Calculated properties

Within r2SCAN, La2Pd2Al in C2/c is found to have a reflectivity for light of wavelength 450 nm of 42 %, a reflectivity for light of wavelength 550 nm of 58 %, a reflectivity for light of wavelength 633 nm of 63 % and a reflectivity for light of wavelength 650 nm of 64 %. Within r2SCAN, Zr2Zn2In in Cmmm is found to have a reflectivity for light of wavelength 450 nm of 51 %, a reflectivity for light of wavelength 550 nm of 51 %, a reflectivity for light of wavelength 633 nm of 52 % and a reflectivity for light of wavelength 650 nm of 52 %. TaW2 in I4/mmm was studied in r2SCAN, where its reflectivity for light of wavelength 450 nm equals 52 %, its reflectivity for light of wavelength 550 nm equals 53 %, its reflectivity for light of wavelength 633 nm equals 57 % and its reflectivity for light of wavelength 650 nm equals 58 %. Within r2SCAN, Hf3Zr7 in Immm is found to have a reflectivity for light of wavelength 450 nm of 54 %, a reflectivity for light of wavelength 550 nm of 56 %, a reflectivity for light of wavelength 633 nm of 58 % and a reflectivity for light of wavelength 650 nm of 58 %. Zr3Ti in Imm2 was studied in r2SCAN, where its reflectivity for light of wavelength 450 nm equals 61 %, its reflectivity for light of wavelength 550 nm equals 63 %, its reflectivity for light of wavelength 633 nm equals 63 % and its reflectivity for light of wavelength 650 nm equals 63 %. ψ-Au3In2 was studied in r2SCAN, where its reflectivity for light of wavelength 450 nm equals 74 %, its reflectivity for light of wavelength 550 nm equals 70 %, its reflectivity for light of wavelength 633 nm equals 73 % and its reflectivity for light of wavelength 650 nm equals 74 %. SrGaGe in P3m1 was studied in r2SCAN, where its reflectivity for light of wavelength 450 nm equals 39 %, its reflectivity for light of wavelength 550 nm equals 45 %, its reflectivity for light of wavelength 633 nm equals 40 % and its reflectivity for light of wavelength 650 nm equals 39 %. Pd8Pt2Ga in C2/m was studied in r2SCAN, where its reflectivity for light of wavelength 450 nm equals 64 %, its reflectivity for light of wavelength 550 nm equals 69 %, its reflectivity for light of wavelength 633 nm equals 73 % and its reflectivity for light of wavelength 650 nm equals 73 %. Within r2SCAN, Zr5BiAs2 in I4/mcm is found to have a reflectivity for light of wavelength 450 nm of 42 %, a reflectivity for light of wavelength 550 nm of 45 %, a reflectivity for light of wavelength 633 nm of 52 % and a reflectivity for light of wavelength 650 nm of 53 %. Within r2SCAN, Rh2ZrGa in I4/mmm is found to have a reflectivity for light of wavelength 450 nm of 47 %, a reflectivity for light of wavelength 550 nm of 49 %, a reflectivity for light of wavelength 633 nm of 46 % and a reflectivity for light of wavelength 650 nm of 46 %. Mn3SnC in Pm-3m was studied in r2SCAN, where its reflectivity for light of wavelength 450 nm equals 47 %, its reflectivity for light of wavelength 550 nm equals 48 %, its reflectivity for light of wavelength 633 nm equals 49 % and its reflectivity for light of wavelength 650 nm equals 48 %. Ca8Rh3Pd2 in Cmmm was studied in r2SCAN, where its reflectivity for light of wavelength 450 nm equals 46 %, its reflectivity for light of wavelength 550 nm equals 54 %, its reflectivity for light of wavelength 633 nm equals 58 % and its reflectivity for light of wavelength 650 nm equals 58 %. Y3Pd2PtSn3 in P-62m was studied in r2SCAN, where its reflectivity for light of wavelength 450 nm equals 45 %, its reflectivity for light of wavelength 550 nm equals 45 %, its reflectivity for light of wavelength 633 nm equals 52 % and its reflectivity for light of wavelength 650 nm equals 55 %. CaPd4P3 in P4/mmm was studied in r2SCAN, where its reflectivity for light of wavelength 450 nm equals 32 %, its reflectivity for light of wavelength 550 nm equals 38 %, its reflectivity for light of wavelength 633 nm equals 45 % and its reflectivity for light of wavelength 650 nm equals 47 %. La3Pd4Al4 in I-43m was studied in r2SCAN, where its reflectivity for light of wavelength 450 nm equals 47 %, its reflectivity for light of wavelength 550 nm equals 53 %, its reflectivity for light of wavelength 633 nm equals 57 % and its reflectivity for light of wavelength 650 nm equals 57 %. Y4PdSeS2 in P2/m was studied in r2SCAN, where its reflectivity for light of wavelength 450 nm equals 34 %, its reflectivity for light of wavelength 550 nm equals 36 %, its reflectivity for light of wavelength 633 nm equals 41 % and its reflectivity for light of wavelength 650 nm equals 41 %. Within r²SCAN+U, Sr2MnPtO6 in I4/m is found to have a reflectivity for light of wavelength 450 nm of 19 %, a reflectivity for light of wavelength 550 nm of 21 %, a reflectivity for light of wavelength 633 nm of 27 % and a reflectivity for light of wavelength 650 nm of 28 %. Ba2Ag3In4Sn in P-4m2 was studied in r2SCAN, where its reflectivity for light of wavelength 450 nm equals 52 %, its reflectivity for light of wavelength 550 nm equals 54 %, its reflectivity for light of wavelength 633 nm equals 56 % and its reflectivity for light of wavelength 650 nm equals 56 %. Within r2SCAN, BaIrZn2Sn in P4/mmm is found to have a reflectivity for light of wavelength 450 nm of 42 %, a reflectivity for light of wavelength 550 nm of 39 %, a reflectivity for light of wavelength 633 nm of 42 % and a reflectivity for light of wavelength 650 nm of 42 %. La3Pt4Sn4 in Immm was studied in r2SCAN, where its reflectivity for light of wavelength 450 nm equals 36 %, its reflectivity for light of wavelength 550 nm equals 39 %, its reflectivity for light of wavelength 633 nm equals 41 % and its reflectivity for light of wavelength 650 nm equals 43 %. Y3NiRh2 in P4/mmm was studied in r2SCAN, where its reflectivity for light of wavelength 450 nm equals 37 %, its reflectivity for light of wavelength 550 nm equals 41 %, its reflectivity for light of wavelength 633 nm equals 52 % and its reflectivity for light of wavelength 650 nm equals 54 %. Ba2ZnGe in P2_1/m was studied in r2SCAN, where its reflectivity for light of wavelength 450 nm equals 46 %, its reflectivity for light of wavelength 550 nm equals 39 %, its reflectivity for light of wavelength 633 nm equals 42 % and its reflectivity for light of wavelength 650 nm equals 42 %. Within r2SCAN, NbMnNi6 in P4/mmm is found to have a reflectivity for light of wavelength 450 nm of 65 %, a reflectivity for light of wavelength 550 nm of 64 %, a reflectivity for light of wavelength 633 nm of 62 % and a reflectivity for light of wavelength 650 nm of 62 %. Fe3Co in Cmmm was studied in r2SCAN, where its reflectivity for light of wavelength 450 nm equals 52 %, its reflectivity for light of wavelength 550 nm equals 53 %, its reflectivity for light of wavelength 633 nm equals 55 % and its reflectivity for light of wavelength 650 nm equals 55 %. Within r2SCAN, GdPaRu2 in P4/mmm is found to have a reflectivity for light of wavelength 450 nm of 54 %, a reflectivity for light of wavelength 550 nm of 52 %, a reflectivity for light of wavelength 633 nm of 51 % and a reflectivity for light of wavelength 650 nm of 52 %. Within r2SCAN, Ti2CrNiIr2Al2 in P-4m2 is found to have a reflectivity for light of wavelength 450 nm of 46 %, a reflectivity for light of wavelength 550 nm of 50 %, a reflectivity for light of wavelength 633 nm of 51 % and a reflectivity for light of wavelength 650 nm of 50 %. Within r2SCAN, Rh3CuIn4 in I4/mmm is found to have a reflectivity for light of wavelength 450 nm of 40 %, a reflectivity for light of wavelength 550 nm of 41 %, a reflectivity for light of wavelength 633 nm of 48 % and a reflectivity for light of wavelength 650 nm of 50 %. Ga5Sn4 in I4/mmm was studied in r2SCAN, where its reflectivity for light of wavelength 450 nm equals 89 %, its reflectivity for light of wavelength 550 nm equals 88 %, its reflectivity for light of wavelength 633 nm equals 87 % and its reflectivity for light of wavelength 650 nm equals 87 %. BaFeAsO in P4/nmm was studied in r2SCAN, where its reflectivity for light of wavelength 450 nm equals 28 %, its reflectivity for light of wavelength 550 nm equals 20 %, its reflectivity for light of wavelength 633 nm equals 23 % and its reflectivity for light of wavelength 650 nm equals 24 %. ordered PdSn0.75Ge0.25 in Pm was studied in r2SCAN, where its reflectivity for light of wavelength 450 nm equals 59 %, its reflectivity for light of wavelength 550 nm equals 59 %, its reflectivity for light of wavelength 633 nm equals 61 % and its reflectivity for light of wavelength 650 nm equals 60 %. Within r2SCAN, LaGe3 in Cmcm is found to have a reflectivity for light of wavelength 450 nm of 50 %, a reflectivity for light of wavelength 550 nm of 57 %, a reflectivity for light of wavelength 633 nm of 59 % and a reflectivity for light of wavelength 650 nm of 60 %. Within r²SCAN+rVV10, BaBi5 in Immm is found to have a reflectivity for light of wavelength 450 nm of 65 %, a reflectivity for light of wavelength 550 nm of 69 %, a reflectivity for light of wavelength 633 nm of 68 % and a reflectivity for light of wavelength 650 nm of 68 %.